DFT results

PET-OMat-S (machine-learned potential) gives a Ge-for-Si substitution (Ge_Si) in HgSiN2 [R3m] (1 out of 7) an energy of substitution of 1.6 eV.